DFT results

Formula, Space group, System, Method, Remark, Result
wurtzite AlN(0001) film sandwiched between two Mo(110) electrodes under short-circuit boundary conditions, -, "10-cation-layer monodomain film, abrupt interfaces, body-centered cubic molybdenum strained to match", LDA on r2SCAN+rVV10 geometries, the same calculation in HSE06 missed its lab check, electron barrier height for polarization directed away from the interface 1.95 eV; electron barrier height for polarization directed toward the interface 2.54 eV; Φ_p (P pointing away from the interface) 2.38 eV; hole Schottky barrier height with polarization pointing toward the interface 1.80 eV
diamond cubic elemental silicon, Fd-3m, Nb substitutional, HSE06 hybrid DFT, -, "nearest-neighbour Nb–Si distance, charge state +1 2.45 Å; niobium displacement from the lattice site in the +1 charge state 0.87 Å; nearest-neighbour Nb–Si distance, charge state 0 2.44 Å; niobium displacement from the lattice site in the 0 charge state 0.67 Å; nearest-neighbour Nb–Si distance, charge state -1 2.45 Å; niobium displacement from the lattice site in the -1 charge state 0.13 Å"
gas-phase reaction Hf(CH3O)(MeCp)2(CH3) + Si(OH)(NH2)3 → Hf(OSi(NH2)3)(MeCp)2(CH3) + CH3OH, -, second reactant: a molecular model of a silanol on nitride; surface modeled: silicon nitride, r2SCAN-D4//ωB97X-D3(BJ), not checked against measurements, 298 K reaction enthalpy -24.4 kJ/mol
"reaction Si(SiH3)2(OH)-SiH3 + F⁻ (Si-Si cleavage, aqueous, Si cluster model)", -, "microsolvated by 3 extra waters, 1 mol/L etchant, associative route", ωB97M-V/C-PCM//B3LYP-D4, this method missed its lab check, ΔG‡ at 25 °C (maximum rise in G from the reactants or any prior minimum) 59.4 kJ/mol; log10 of the Eyring rate constant per bond (s⁻¹) at 25 °C and 1 M etchant 2.4
gas-phase negative ion formation via e⁻ + CHBrI2 → CHI2 + Br⁻, -, -, PBE0-D3(BJ)//ωB97X-D3(BJ), not checked against measurements, thermochemical threshold E_th(0 K) -0.83 eV
"single Pt atom on S-deficient freestanding monolayer 1T-SnS2, one S atom removed from the top surface", -, -, r2SCAN+rVV10, not checked against measurements, "E_b for penetration through the sheet, from the most stable site 2.17 eV"
4H-SiC, P63mc, "Rh on Si's site, in its lowest form at each charge", r2SCAN meta-GGA, not checked against measurements, "charge-state -1 relaxation volume, Fermi level pinned to the valence band edge 6.4 Å^3; ΔV_rel (q = -1, E_F = E_C) 6.0 Å^3; change in formation energy per unit tensile biaxial strain in the (001) plane for charge state -1 with the Fermi level at the valence band maximum -98 meV/%; rate of change of the formation energy with uniaxial-stress tensile strain along [100], q = -1, Fermi energy at the valence band edge, lowest value over orientations -81 meV/%; formation energy change per unit tensile strain under [100] uniaxial stress, highest value over orientations, q = -1, E_F at the valence band maximum -19 meV/%"
a free-standing (110) film of 8 cation layers cut from monoclinic (P21/c) Hf0.5Zr0.5O2, -, "Hf and Zr in alternate planes, in-plane lattice relaxed, with areas as cut, bare", r2SCAN+rVV10, this method missed its lab check, "cation interlayer relaxation Δd_1,2 vs. bulk (counted from the surface inward, top and bottom averaged) -17.5 %; cation interlayer relaxation Δd_2,3 vs. bulk (counted from the surface inward, top and bottom averaged) 7.3 %; cation interlayer relaxation Δd_3,4 vs. bulk (counted from the surface inward, top and bottom averaged) -5.2 %; cation interlayer relaxation Δd_4,5 vs. bulk (counted from the surface inward, top and bottom averaged) 3.0 %"
decomposition of chemisorbed or physisorbed CHCHCC to surface-bound CCHCC and H on Al/Co-terminated CoAl(110), -, -, rev-vdW-DF2, not checked against measurements, reaction energy at infinite separation of the adsorbed species -0.14 eV
fcc Rh(111) roughened by 0.25 monolayer of its own atoms on random lattice sites, -, "mean of 2 samples, 100 Å² surface cell", r2SCAN + Boltzmann transport, this method missed its lab check, "diffuse scattering fraction 1 - p (0 for specular scattering) 0.878; resistivity size-effect coefficient per surface, Δρ × t, thick-film limit 4.56 μΩ cm nm"
two-atom system of uncharged Mn and La in free space, -, for the lowest-energy unrestricted determinant found, scalar-relativistic CCSD(T), unlike r2SCAN's, twice the total spin projection (2S_z) at 0.4 Å 2; twice the total spin projection (2S_z) at 0.45 Å 2; twice the total spin projection (2S_z) at 1.6 Å 0.00
the transition state of the gas-phase ligand exchange Rh(CH2CHCH2)(CO)2 + BH3 → RhH(CO)2 + BH2CH2CHCH2, -, "singlet path, step 2 of 2", ωB97X-D3(BJ), -, modulus of the imaginary frequency ω‡ 173 1/cm; Rh···B separation in the additional bonding contact between the reactants 2.52 Å; Mayer bond order of the additional Rh–B bond between the two reactants 0.29; total Hirshfeld charge of the reactant 1 fragment 0.21 e
decomposition of chemisorbed or physisorbed HfHNCl to surface-bound HfNCl and H on Hf/N-terminated HfN(100), -, -, optB88-vdW//rev-vdW-DF2, the same calculation in rev-vdW-DF2 missed its lab check; the program warned about an electronic state, activation barrier relative to the adsorbed reactant 1.09 eV
"NH2(ads) layer on TiSi2(131) (C54 phase, Si/Ti-term., a < b < c)", -, slab cell with a surface area of 1.11 nm², optB88-vdW//rev-vdW-DF2, not checked against measurements, "average formation energy per adsorbate at a coverage of 0.9 nm⁻², relative to gas-phase NH3 and H2 -1.15 eV; average formation energy per adsorbate at a coverage of 3.6 nm⁻², relative to gas-phase NH3 and H2 -1.03 eV; average formation energy per adsorbate at a coverage of 5.4 nm⁻², relative to gas-phase NH3 and H2 -0.96 eV; average formation energy per adsorbate at a coverage of 7.2 nm⁻², relative to gas-phase NH3 and H2 -0.83 eV; average formation energy per adsorbate at a coverage of 9.0 nm⁻², relative to gas-phase NH3 and H2 -0.76 eV; average formation energy per adsorbate at a coverage of 10.9 nm⁻², relative to gas-phase NH3 and H2 -0.63 eV"
an isolated pair of neutral Al and Se atoms, -, "lowest electronic state found, relative to the separate atoms", scalar-relativistic PBE0, not checked against measurements, V(r = 2 Å) -3.495 eV
reaction dmbd* → CH3C(CH2)C(CH2)CH2* + H* on Al-terminated RuAl(100), -, "dmbd: 2,3-dimethylbutadiene", harmonic transition-state theory on r2SCAN+rVV10//rev-vdW-DF2, the same calculation in rev-vdW-DF2 missed its lab check on barriers, "log10(k_f/s⁻¹) at 200 °C -0.8; log10(k_f/s⁻¹) at 300 °C 1.5; log10(k_f/s⁻¹) at 400 °C 3.2; lg(k_rev/s⁻¹) at 300 °C, site-normalised, unit coverages 5.8; log10 of the reaction probability per incident gas molecule at 300 °C -0.2"